First-principles data

| formula | symmetry | functional | net magnetic moment μ [μB per atom] |
|---|---|---|---|
| LiZnIn | P63/mmc | r²SCAN | 0.00 |
| ThAs2 | Pnma | r2SCAN+rVV10 | 0.00 |
| LiCaIrH6 | P3m1 | r²SCAN | 0.00 |
| Li3NbO4 | Cmcm | r²SCAN | 0.00 |